| Formula | Case | Method | Remark | Hf 4f core-level shift (CLS) referenced to the ideal bulk crystal [eV] |
|---|---|---|---|---|
| baddeleyite-type hafnium oxide | barium-nitrogen pair ($\mathrm{Ba_{Hf}}$–$\mathrm{N_{O}}$), charge -1, on the O site with 3 Hf at 2.04 to 2.14 Å, atom: Hf with 6 O at 1.99 to 2.79 Å and 1 N at 2.06 Å, 2.1 Å from the defect | HSE06 ΔSCF on r2SCAN geometries | such values missed their lab check, which had only other elements; the frozen core may make Hf's shifts 10 to 20% too large | -0.42 |